Calculated properties

When Pd_Mg in MgO (charge +1, spin 1/2, about D4h symmetry, nucleus: Mg with 6 O at 2.07 to 2.20 Å, 4.24 Å from the atom with the most spin, mean of 4 alike) is calculated with r2SCAN on HSE06 geometries, the ²⁵Mg quadrupolar coupling constant C_Q is 4.68 MHz and the net spin within the atom's Voronoi cell is 0.002 electrons.

When cyclo[C(CHO)CHCHCHCH]_ad + O_ad → cyclo[C(CO)CHCHCHCH]_ad + OH_ad on the (111) surface of Pt is calculated with optB88-vdW//rev-vdW-DF2 (remark: not checked against measurements), the energy of reaction with all species adsorbed separately is -0.45 eV.

We ran DFT-HSE06 on Cl_C-H_i in 4H-SiC (at the k site of C, total magnetic moment 0 μ_B for q = +2 and 1 μ_B for q = +1) (remark: other motions may carry the capture; the carrier moves to other atoms on the way, and a lower barrier may exist; such barriers missed their lab check, and real ones can be far lower) and found that its Marcus electron-capture barrier, q = +2 is 0.06 eV.

We ran LC-ωPBE-D3(BJ)/SMD//B3LYP-D4 on OH⁻-induced Ge–Ge cleavage of Ge(GeH3)(OH)2-GeH3 in water (cluster model for Ge) (explicit solvation by 2 further H2O, 1 mol dm⁻³ etchant, by an associative mechanism) (remark: this method missed its lab check) and found that its Gibbs free energy of the reactant complex relative to the separated reactants at 25 °C is -1.8 kJ mol⁻¹, its relative Gibbs energy of TS1 (Ge-O formation, 25 °C, separated reactants taken as zero) is 30.3 kJ mol⁻¹, its relative Gibbs energy of intermediate 1 (adduct, 25 °C, separated reactants = 0) is 26.9 kJ mol⁻¹, its Gibbs free energy of TS2 (Ge–Ge bond cleavage) relative to the separated reactants at 25 °C is 58.2 kJ mol⁻¹, its G_rel of intermediate 2 after bond scission and attachment of a new group to the center (25 °C, reference: separated reactants) is 61.5 kJ mol⁻¹ and its ΔG‡ for H transfer via TS3 measured from the separated reactants at 25 °C is 68.6 kJ mol⁻¹.

When CH3CH2OH(ads) → CH3CH2O(ads) + H(ads) on Me-amd-precovered (2.5 nm⁻²) Ir(111) (1.61 nm² cell, Me-amd: N,N'-dimethylacetamidinate) is calculated with rev-vdW-DF2 (remark: this method missed its lab check on clean surfaces' barriers), the reaction barrier measured from the adsorbed reactant is 0.66 eV and the transition-state energy relative to the separately adsorbed products is 0.51 eV.

When an O atom (bonded to 1 In, 1 Ga and 1 Zn; 2.60 Å from the defect) at interstitial H (charge +1; as a hydroxyl; nearest metals Ga at 2.6 Å, Ga at 2.6 Å, In at 2.7 Å, Zn at 2.8 Å and Ga at 2.8 Å) in amorphous In-Ga-Zn-O (In:Ga:Zn = 2:3:1) is calculated with LAK on r2SCAN geometries (remark: such values missed their lab check; a learned potential made the glass; includes a lasting rearrangement of the glass), the C_Q(¹⁷O) is 3.91 MHz.

We ran r2SCAN on r2SCAN+rVV10 geometries on an O atom (bonded to H and C, and to Cu of the surface; donating an H bond to O) of intact adsorbed hexafluoroacetylacetone (enol) on uncovered (100) face of copper (coverage 0.99 × 10¹⁴ cm⁻²) and found that its ground-state Bader charge of O is -1.17 e, its final-state Bader charge of O, including the core-hole charge is -0.79 e and its screening electrons gained by the adsorbate with the core hole (Bader count, which overstates charge transfer) is 0.60.

We ran LAK with a full core hole on r2SCAN geometries on an O atom (neighbours In at 2.07 Å (which has 5 O), In at 2.13 Å (6 O), In at 2.15 Å (5 O)) in low-density amorphous InGaZnO4 (5.24 g/cm³) (quenched structure 6, no defects, broadening of 1 eV, energy axis shifted so the ZnO peak matches experiment) (remark: such values missed their lab check; a learned potential made the glass) and found that its oxygen K-edge XAS onset (0.25 Mb cross-section threshold) is 530.98 eV, its O K-edge XAS intensity-weighted average energy (IWAE, 528–548 eV) is 538.22 eV, its energy position of peak 1 of 4 in the O K-edge X-ray absorption near-edge structure is 532.5 eV, its energy of the 2nd of 4 peaks in the O K-edge XANES is 537.7 eV, its E_peak (O K-edge absorption, peak 3 of 4) is 540.1 eV and its O K-edge XANES peak energy (peak 4 of 4) is 545.2 eV.

When a Ge atom (bonded to 4 O at 1.65 to 1.81 Å; 1.7 Å from the defect's centre; 4.2 Å into the amorphous GeO2 from the interface) at an O dangling bond (backed by one Ge) (charge -1; 5.1 Å into the amorphous GeO2 from the interface) in a stack of GeO2/Ge(001) stack is calculated with PBEsol ΔSCF on HSE06 geometries (remark: atoms' shifts narrowly missed their lab check; one small model of the interface; without the defect, a final state kept from drawing electrons into an empty level), the Ge 2p core-level shift relative to the same atom in the defect-free structure is -1.87 eV, the Ge 2p ΔBE, initial-state part (with defect minus without, same atom) is -1.75 eV and the final-state contribution to the Ge 2p core-level shift relative to the same atom without the defect is -0.12 eV.

When the reaction HfCp2NCl* → HfCp2N* + Cl* on Hf/N-terminated HfN(100) is calculated with rev-vdW-DF2 (remark: this method puts whole depositions too far uphill; an adsorbate's ring lies on the surface, and has nearly left its metal), the energy of reaction with all species adsorbed separately is -0.47 eV.

When the gas-phase dissociation MnCp(CO)(PH3) → MnCp(PH3) + CO is calculated with ωB97M-V//ωB97X-D3(BJ) (remark: not checked against measurements; a ground state's spin is unsure), the BDE(0 K) is 1.06 eV.

We ran DFT-HSE06 on La on Al's site next to a vacancy of O in alpha-Al2O3 (space group R-3c) (net spin 0 μB at charge +2 and 1 μB at charge +1, in a metastable form at charge +1) (remark: such values missed their lab check) and found that its energy released on relaxing charge state +2 from the equilibrium geometry of charge state +1 to its own is 1.46 eV, its Huang-Rhys parameter for charge state +2, from the relaxed geometry of charge state +1 is 25, its effective phonon energy at charge +2, +2/+1 configuration coordinate is 50 meV, its energy released on relaxing charge state +1 from the equilibrium geometry of charge state +2 to its own is 1.44 eV, its Huang-Rhys parameter for charge state +1, from the relaxed geometry of charge state +2 is 24 and its effective phonon energy at charge +1, +2/+1 configuration coordinate is 50 meV.

When the Mo_Ru-H_i pair in Ru (space group P63/mmc, no. 194) (96-site supercell, pair separation 1.99 Å, 4 common host neighbors, H coordinated by 5 Ru) is calculated with PBEsol on rescaled r2SCAN geometries (remark: not checked against measurements), the E_b (positive if bound) is 0.044 eV.

We ran DFT-r2SCAN on C_O-Vac_O in β-Ga2O3 (space group C2/m, no. 12) (O sites: CN = 4 to Ga, d_avg = 2.01 Å, and CN = 3 to Ga, d_avg = 1.87 Å, M = 1 μB (q = +3), 0 μB (q = +2)) (remark: one charge is never the lowest (negative U); the pair isn't bound at some charges; the host also self-traps holes; such barriers missed their lab check, and real ones can be far lower) and found that its classical hole-capture energy barrier from the crossing of the configuration-coordinate curves, initial charge +2 is 0.12 eV.

We ran harmonic transition-state theory on rev-vdW-DF2 on the reaction CoCp(CO)2* → CoCp(CO)* + CO* on Co/Si-terminated CoSi(100) precovered with 6.4 Cl per nm² (1.56 nm² surface supercell) (remark: this method missed its lab check on clean surfaces' barriers; the surface itself rearranges; the layer rearranges into a higher form than its reference, and a lower one may exist; the barrier may be too high, as the path starts above the reactants' lowest state; may be too fast, as any rise to the separated fragments isn't counted) and found that its base-10 logarithm of the forward reaction rate constant in s⁻¹ at 200 °C is 2.6, its base-10 logarithm of the forward reaction rate constant in s⁻¹ at 300 °C is 4.4 and its base-10 logarithm of the forward reaction rate constant in s⁻¹ at 400 °C is 5.7.

We ran DFT-r2SCAN on an In atom (bonded to 6 O; 3.16 Å from the defect) at interstitial H (charge -1; as H on metal; nearest metals Ga at 1.6 Å, Zn at 1.8 Å, Ga at 3.1 Å, In at 3.2 Å and Ga at 3.3 Å) in amorphous In-Ga-Zn-O (In:Ga:Zn = 1:3:2) (remark: not checked against measurements; a learned potential made the glass; usually not the lowest form at this charge; without the cell's charged background, about 0.2 eV higher per unit of positive charge; with the core hole its sign may differ) and found that its initial-state ΔBE(In 1s) vs. the In mean in the defect-free film is 0.20 eV and its initial-state In 1s core-level binding energy shift relative to the same atom in the defect-free structure is 0.15 eV.

When CH3C(CH2)CH3 adsorbed on the Al/Cu-terminated (001) surface of η2-CuAl, indexed with b < c < a is calculated with detailed balance with unit sticking on rev-vdW-DF2 (remark: this method missed its lab check on binding energies), the log10 of the desorption rate constant in s⁻¹ at 200 °C is 6.0, the log10 of the desorption rate constant in s⁻¹ at 300 °C is 8.0 and the log10 of the desorption rate constant in s⁻¹ at 400 °C is 9.4.

When the reaction S (adatom) + Si (top layer) → S (top layer) + Si (adatom) (incorporation of an adatom) on clean Si(001)-(2×1) under −3.0% biaxial strain (surface cell area 2.22 nm²) is calculated with r2SCAN+rVV10, the avg. S-substrate bond distance (adatom) is 2.17 Å and the bond length averaged over the top-layer S atom's bonds to the host lattice is 2.30 Å.

We ran harmonic transition-state theory on rev-vdW-DF2 on the dissociation of adsorbed Al(CH3)3Cl into adsorbed Al(CH3)3 and Cl on Rh(100) (remark: this method missed its lab check on barriers; further bonds break past the saddle) and found that its base-10 logarithm of the forward reaction rate constant in s⁻¹ at 200 °C is 9.9, its base-10 logarithm of the forward reaction rate constant in s⁻¹ at 300 °C is 10.5, its base-10 logarithm of the forward reaction rate constant in s⁻¹ at 400 °C is 10.8 and its log10 of the reverse rate constant in s⁻¹ at 300 °C, per site at unit coverages is -0.1.

When a single Mg adatom on α-cristobalite SiO2(101) with 4.9 single silanols per nm² (unreacted with the surface) is calculated with r2SCAN+rVV10 (remark: this method missed its lab check), the adatom binding energy E_b, free-atom reference (positive = bound) is 0.19 eV.

When a 4-atom Al cluster on TiN(111), with a full layer of F in the places of the next N is calculated with r2SCAN+rVV10 (remark: an idealized termination; this method missed its lab check; reactions weren't searched for, so a lower one may exist), the energy of a surface-bond-breaking form relative to the ground-state intact form is -3.56 eV.

When the exit-channel complex of the protolysis SiF2(NH2)2(g) + NH3(g) → SiF(NH2)3(g) + HF(g) (multiplicity = 1) is calculated with ωB97X-D3(BJ), the r(Si–F) of the scissile bond is 3.42 Å, the Mayer bond index of the Si-F bond that the reaction cleaves is 0.02, the r(H–N) of the scissile bond is 1.66 Å, the Mayer bond index of the H-N bond that the reaction cleaves is 0.16, the r(Si–N) for the bond made in the reaction is 1.75 Å and the Mayer bond order of the new Si–N bond made by the reaction is 1.06.

We ran DFT-PBEsol on randomly placed Sb atoms on Mo sites in Mo (space group Im-3m) (3.0 per 100 lattice sites) and found that its shortest Sb–Sb distance is 2.97 Å, its shortest Sb–Mo distance is 2.69 Å and its shortest Mo–Mo distance is 2.59 Å.

We ran DFT-r2SCAN on a Zn atom (bonded to 4 O; 2.48 Å from the defect) at interstitial H (charge -1; as H on metal; nearest metals Zn at 1.7 Å, In at 1.9 Å, Zn at 2.5 Å, Ga at 2.9 Å and In at 3.2 Å) in amorphous In-Ga-Zn-O (In:Ga:Zn = 5:1:3) (remark: not checked against measurements; a learned potential made the glass; usually not the lowest form at this charge; without the cell's charged background, about 0.2 eV higher per unit of positive charge; with the core hole its sign may differ) and found that its initial-state ΔBE(Zn 1s) vs. the Zn mean in the defect-free film is 0.26 eV and its initial-state Zn 1s core-level binding energy shift relative to the same atom in the defect-free structure is -0.12 eV.

We ran DFT-r2SCAN on Al3Ta (space group I4/mmm, no. 139) (D022 structure, uniaxial tension along [001] at a constant hydrostatic pressure of 8 GPa, all other stress components relaxed, stress and strain measured from the hydrostatic state) and found that its length of the most stretched Ta–Al bond at 0% tensile strain is 2.812 Å, its length of the most stretched Ta–Al bond at 1% tensile strain is 2.826 Å, its length of the most stretched Ta–Al bond at 2.5% tensile strain is 2.846 Å, its length of the most stretched Ta–Al bond at 5% tensile strain is 2.882 Å, its length of the most stretched Ta–Al bond at 7.5% tensile strain is 2.918 Å and its length of the most stretched Ta–Al bond at 10% tensile strain is 2.956 Å.

We ran DFT-r2SCAN on an O atom (bonded to 2 In and 2 Ga; 2.77 Å from the defect) at an O vacancy with one H 2.6 Å away (charge -1; as H on metal; the missing O was bonded to 3 In and 1 Zn; the metals nearest to the vacant site are Ga at 1.7 Å, In at 1.7 Å, In at 2.5 Å, In at 2.9 Å and Zn at 3.2 Å) in amorphous In-Ga-Zn oxide (In:Ga:Zn = 4:1:1) (remark: not checked against measurements; a learned potential made the glass; metals trap two of the electrons, and in HSE06 such forms are almost never as stable as charge +1; without the cell's charged background, about 0.2 eV higher per unit of positive charge; with the core hole its sign may differ) and found that its initial-state ΔBE(O 1s) vs. the O mean in the defect-free film is 0.12 eV and its initial-state O 1s core-level binding energy shift relative to the same atom in the defect-free structure is -0.05 eV.

We ran r2SCAN with a full core hole on an O atom (neighbours In at 2.13 Å (which has 5 O), In at 2.16 Å (6 O), In at 2.21 Å (6 O), In at 2.35 Å (5 O)) in amorphous In-Ga-Zn oxide (In:Ga:Zn = 3:2:1) (defect-free, quenched sample 4, 1 eV broadening, energy scale calibrated to ZnO's measured peak) (remark: such values missed their lab check; a learned potential made the glass) and found that its oxygen K-edge XAS onset (0.25 Mb cross-section threshold) is 531.58 eV, its O K-edge XAS intensity-weighted average energy (IWAE, 528–548 eV) is 538.17 eV, its energy position of peak 1 of 3 in the O K-edge X-ray absorption near-edge structure is 533.1 eV, its energy of the 2nd of 3 peaks in the O K-edge XANES is 536.4 eV and its E_peak (O K-edge absorption, peak 3 of 3) is 538.5 eV.

We ran DFT-HSE06 on Fe_Ga-Li_i in GaN (charge +1, spin 5/2, about Cs symmetry, nucleus: Ga with 4 N at 1.94 to 1.95 Å, 3.19 Å from the atom with the most spin, mean of 2 alike, the lower in isotropic coupling's size of 2 such) and found that its ⁶⁹Ga quadrupole coupling constant is -4.99 MHz, its quadrupolar asymmetry parameter η_Q is 0.41, its net spin within the atom's Voronoi cell is 0.009 electrons, its s-orbital spin population in the atom's PAW sphere is 0.002 electrons, its N_p↑ − N_p↓ in the atom's PAW sphere is 0.005 electrons and its d-orbital spin population in the atom's PAW sphere is 0.003 electrons.

When S_O-Vac_O in monoclinic HfO2 (space group P21/c, no. 14) (charge -1, spin 1/2, on the O site with 3 Hf at a mean 2.08 Å and the O site with 3 Hf at a mean 2.08 Å, about C1 symmetry, nucleus: Hf with 6 O at 2.03 to 2.30 Å and 1 S at 3.32 Å, 3.87 Å from the atom with the most spin) is calculated with DD-PBE0 on HSE06 geometries (remark: this charge is never the stable one), the net spin within the atom's Voronoi cell is -0.024 electrons.

When gaseous SiH(OMe)2 (name: hydridodimethoxosilicon) is calculated with binary-encounter-Bethe (BEB) theory on Hartree-Fock orbitals with an ωB97M-V threshold (remark: this method missed its lab check), the peak electron-impact TICS is 11.6 Å².

We ran DFT-r2SCAN on the recoil ejection of NH2 from the surface of AlN(0001), with NH2 on three in four of the top Al atoms and NH3 on the rest (kick along the outward normal to the group NH2 as a whole, which has 1 N-Al bond to the surface and whose N lies 0.57 Å below the highest atom, 1.00 nm² cell at 0 K) and found that its initial length of the N–Al bond to the surface is 1.85 Å, its mean internal N-H bond length of the group before the kick is 1.01 Å, its pre-recoil total Bader charge of the fragment is -0.78 e, its Bader charge on the kicked N atom before the kick is -1.58 e and its pre-recoil average Bader net charge of the aluminum atoms bonded to it is 2.40 e.

When the gas-phase dissociative electron attachment e⁻ + Co(MeCp)H → CoH + MeCp⁻ is calculated with CCSD(T)//ωB97X-D3(BJ) (remark: not checked against measurements; spin-contaminated), the E_th (thermochemical, 0 K) is 1.96 eV.